Simulation summary

CH<sub>3</sub>C(CH<sub>3</sub>)NCHCH adsorbed on the (10-11) facet of Ni<sub>2</sub>Al<sub>3</sub> with Al as the terminating layer by rev-vdW-DF2 → d<sub>min</sub>(C–Al), adsorbate C to surface Al 2.08 Å, d<sub>min</sub>(N–Al), adsorbate N to surface Al 1.89 Å, maximum C-C bond length within the adsorbate 1.53 Å, longest C-N bond length in the adsorbate 1.50 Å
bare GaN(10-10), surface Ga atom (bonded to 3 N, and to O of the adsorbate; 0.1 Å above the adsorbate-free surface's top heavy atom) beside reacted RuO4 (split into O3Ru (on Ga and N) and O (on Ga)), coverage 1.01 per nm² by r2SCAN on r2SCAN+rVV10 geometries (remark: other products may be lower) → net Bader charge of the gallium atom in the ground state 1.66 e
alpha-Al2O3 in R-3c, Cl on O's site next to Ga on Al's site, charge 0, spin 1/2, about C1 symmetry, nucleus: Al with 5 O at 1.78 to 2.00 Å and 1 Cl at 2.13 Å, 4.18 Å from the atom with the most spin by HSE06 hybrid DFT (remark: this charge is never the stable one) → ²⁷Al C<sub>Q</sub> -4.69 MHz, η<sub>EFG</sub> 0.81, spin density integrated over the atom's Voronoi cell 0.005 electrons, net s-electron spin within the atom's projector augmented-wave sphere 0.001 electrons, net p-electron spin within the atom's projector augmented-wave sphere 0.001 electrons, integrated d spin density inside the atomic PAW sphere 0.001 electrons
an extra Ti atom in amorphous Ta4N5, relaxed from the largest voids, mean over sites by PBEsol on r2SCAN geometries (remark: not checked against measurements; a learned potential made the glass; an estimate, as the glass settled further at some sites) → dissolution energy relative to bulk Ti -1.83 eV
amorphous Ga-Zn oxide (Ga:Zn = 1:5), O atom (bonded to 4 Zn; 2.41 Å from the defect) at an O vacancy (charge 0; the missing O was bonded to 1 Ga and 3 Zn; nearest metals Ga at 1.5 Å, Zn at 1.6 Å, Zn at 2.7 Å, Zn at 2.8 Å and Zn at 3.1 Å) by LAK on r2SCAN geometries (remark: such values missed their lab check; a learned potential made the glass) → NQCC C_Q for ¹⁷O -3.07 MHz
SiHCl<sub>3</sub>* scission to SiHCl<sub>2</sub>* + Cl* on Si-terminated PtSi (011) (axis convention b < a < c) precovered by 5.1 F nm⁻², 1.58 nm² of surface per periodic cell by RPBE//rev-vdW-DF2 (remark: the reactant is unbound in this method, so this means little) → reaction barrier measured from the adsorbed reactant 2.56 eV
homogeneous gas reaction in which IrCl3 oxidatively adds N2H4 to afford Ir(NH2)2Cl3 by transition-state theory with Eckart tunneling on r2SCAN-D4//ωB97X-D3(BJ) (remark: the same calculation in ωB97M-V missed its lab check on rates; needs a change of spin, so may be far slower; overstated, as the saddle lies below the reactants; may be far slower at low pressure; strong spin-orbit coupling is left out) → log10 of the high-pressure-limit rate constant (cm³ molecule⁻¹ s⁻¹) for the triplet pathway at 100 °C -9.4, log10 of the high-pressure-limit rate constant (cm³ molecule⁻¹ s⁻¹) for the triplet pathway at 200 °C -9.4, log10 of the high-pressure-limit rate constant (cm³ molecule⁻¹ s⁻¹) for the triplet pathway at 300 °C -9.6, log10 of the high-pressure-limit rate constant (cm³ molecule⁻¹ s⁻¹) for the triplet pathway at 400 °C -10.1
amorphous In-Ga-Zn oxide (In:Ga:Zn = 2:1:3), O atom (neighbours Ga at 1.77 Å (which has 4 O), Zn at 1.88 Å (4 O), Zn at 1.97 Å (4 O)), defect-free, quenched sample 2, 1 eV broadening, energy scale calibrated to ZnO's measured peak by LAK with a full core hole on r2SCAN geometries (remark: not checked against measurements; a learned potential made the glass) → O K-edge σ<sub>abs</sub> at peak 1 of 2 1.13 Mb, O K-edge XANES peak height (absolute cross section, 2nd of 2 peaks) 0.53 Mb
the reaction Ni(CH3)Cl* + H* → NiCl* + CH4* on Ni(111) by RPBE//rev-vdW-DF2 (remark: the saddle is only one stage's, and another may be higher; DFT didn't follow the whole path) → barrier height from the separately adsorbed reactants 0.38 eV
Al8SbAs7 in F-43m, Co on Al's site, an ordered alloy, on the 16e site with 3 As + 1 Sb neighbours at a mean 2.49 Å, in the growth that favours it most, with chemical potentials relative to the elements of -0.55 eV for Co and -0.53 eV for Al by r2SCAN with HSE06 band edges (remark: not checked against measurements) → formation energy at the VBM for charge state +2 2.17 eV, formation energy at the VBM for charge state 0 2.02 eV, formation energy at the VBM for charge state -1 2.78 eV, formation energy at the VBM for charge state -2 4.83 eV, defect formation energy E^f for a mid-gap Fermi level 1.96 eV
an O vacancy near the interface of SiO2 on Si3N4 (model 2), 1.3 Å into the amorphous SiO2 from interface 1, at a site bonded to 2 Si, Fermi level at the VBM of amorphous Si3N4, against O2 molecules by HISS (remark: one site in one model; not checked against measurements) → formation energy (q = 0) 6.35 eV
non-crystalline In-Zn oxide of metal composition In:Zn = 5:1, In atom (bonded to 6 O at 2.12 to 2.40 Å), melt-quench model no. 7, without defects by LAK on r2SCAN geometries (remark: such values missed their lab check, which had only other elements; a learned potential made the glass; the sign means little, as η is near 1) → ¹¹⁵In quadrupole coupling C_Q (eQV_zz/h) 218 MHz
NH<sub>3</sub>(ads) → NH<sub>2</sub>(ads) + H(ads) on acetylacetonate-covered Mo(321) (1.8 ligands/nm²), 1.67 nm² cell, acac: acetylacetonate by rev-vdW-DF2 (remark: this method missed its lab check on clean surfaces' barriers; the layer has a lower arrangement that the search missed) → reaction barrier measured from the adsorbed reactant 0.66 eV, E<sub>a</sub>,rev (from separately adsorbed products) 2.10 eV
interstitial hydrogen near the HfSiO<sub>4</sub>/Si(001) heterointerface, 0.2 Å into the amorphous HfSiO4 from interface 2, the lower (001) face of Si against HfSiO4, bonded to 2 Si at charge +1, bonded to 1 Si at charge -1 by HSE06 hybrid DFT (remark: one site in one model; this method missed its lab check) → Fermi-contact term A<sub>iso</sub> for Si-29, atom of highest spin density, q = 0 -231.2 MHz
hydroxylated α-cristobalite SiO<sub>2</sub>(101) (single silanols, 4.9 OH/nm²), reaction O-H* + Si3H8 → O-SiH2(SiH3)* + SiH4 (first ligand exchange), calculated in a cell of 1.63 square nanometers by r2SCAN+rVV10 → highest occupied level of the slab relative to the vacuum level before the reaction -8.31 eV, E<sub>LUMO</sub> − E<sub>vac</sub> of the slab before reaction -1.59 eV, outward dipole moment of the cell at the transition state relative to the unreacted surface -0.18 e Å, Hirshfeld charge on the reacting O atom in the transition state -0.18 e
N on O's site near the interface of SiO2 on Si(001), layer: amorphous SiO<sub>2</sub>, distance from interface 2: 0.5 Å, bonded atoms: 2 Si by HSE06 hybrid DFT (remark: one site in one model; one charge is only metastable; includes a wider rearrangement of the stack; this method missed its lab check; includes rebonding) → mass-weighted displacement ΔQ between charge states +1 and 0 15.6 amu^½ Å
single interstitial P atom in a-TaC, starting positions at the largest voids, after relaxation, mean over sites by r2SCAN meta-GGA (remark: not checked against measurements; a learned potential made the glass; the glass settled further at some sites) → dissolution energy relative to bulk P 0.05 eV
unsupported 6-cation-layer Hf<sub>0.5</sub>Zr<sub>0.5</sub>O<sub>2</sub> (111) slab cleaved from the monoclinic P21/c phase, alternating Hf/Zr cation planes, unpassivated, 1 Sr_Hf + 1 V_O per 49 Å² surface cell, dopants in the top cation layer by r2SCAN on r2SCAN+rVV10 geometries (remark: not checked against measurements) → solution energy with chemical potentials set by B1 SrO and m-HfO<sub>2</sub> -0.742 eV per Sr, doping-induced change in the vacuum level difference (dopant-side surface minus opposite surface) -0.44 eV
MoI<sub>4</sub>* + H* → MoI<sub>3</sub>* + HI* on the Si-terminated (10-11) surface of hexagonal MoSi<sub>2</sub> by optB88-vdW//rev-vdW-DF2 (remark: the same calculation in rev-vdW-DF2 missed its lab check; the surface itself rearranges; the path's real top is probably higher; only an estimate, as no saddle converged; further bonds break past the saddle) → barrier height from the separately adsorbed reactants 1.07 eV
gas-phase abstraction Cu(hfac)(vtms) + OH → Cu(Si(CH2)(CH3)2(CHCH2))(hfac) + H2O, hfac: hexafluoroacetylacetonate, vtms: vinyltrimethylsilane, SiC5H12 by PBE0-D3(BJ)//ωB97X-D3(BJ) (remark: the same calculation in ωB97M-V missed its lab check on transition metals' reaction enthalpies) → ΔH<sub>rxn</sub> at 298 K -65.4 kJ mol⁻¹
amorphous In-Ga-Zn-O (In:Ga:Zn = 3:2:1), Ga atom (with a share of the trapped electrons; neighbours O at 1.85, 1.89 and 2.02 Å; nearest metal In at 2.63 Å; 1.53 Å from the defect) at an O vacancy (charge 0; the missing O was bonded to 1 In and 2 Ga; nearest metals Ga at 1.5 Å, In at 1.9 Å, Ga at 2.2 Å, Ga at 3.4 Å and Ga at 3.5 Å) by LAK on r2SCAN geometries (remark: such values missed their lab check; a learned potential made the glass; the sign means little, as η is near 1) → nuclear quadrupole coupling constant C_Q of ⁷¹Ga -22.4 MHz, quadrupolar asymmetry 0.96
aqueous cleavage of the Si-H bond of SiF3-H by F⁻ with NH4⁺, 3 extra explicit H2O, [preassociated etchant] = 1 M, associative mechanism by ωB97M-V/C-PCM//B3LYP-D4 (remark: this method missed its lab check; no saddle was found, so a constrained structure stands in for it; in ωB97M-V/SMD it lies below a neighboring minimum, so is no barrier from that side) → free energy of the Si–F bond-forming transition state TS1 relative to the isolated reactants at 25 °C 32.3 kJ mol⁻¹
gas-phase formation of Ru(NH<sub>2</sub>)<sub>3</sub>F<sub>2</sub> and HF from Ru(NH<sub>2</sub>)<sub>2</sub>F<sub>3</sub> and NH<sub>3</sub> by protonolysis by CCSD(T)//ωB97X-D3(BJ) (remark: the same calculation in ωB97M-V missed its lab check on activation energies; its basis overbinds saddles with such heavy atoms, so the barrier is probably too low) → enthalpic barrier at 298 K from infinitely separated reactants along the doublet reaction path 0.2 kJ mol⁻¹
gaseous Ni(OH)(iPr-amd), name: (N,N'-diisopropylacetamidinato)(hydroxo)nickel by G0W0@ωB97X-D3(BJ)//ωB97X-D3(BJ) (remark: not checked against measurements) → ionization energy of occupied level 31, counted from the highest, degenerate levels grouped 14.7 eV, ionization energy of occupied level 32, counted from the highest, degenerate levels grouped 14.8 eV, ionization energy of occupied level 33, counted from the highest, degenerate levels grouped 15.2 eV, ionization energy of occupied level 34, counted from the highest, degenerate levels grouped 15.3 eV, ionization energy of occupied level 35, counted from the highest, degenerate levels grouped 15.4 eV, ionization energy of occupied level 36, counted from the highest, degenerate levels grouped 15.5 eV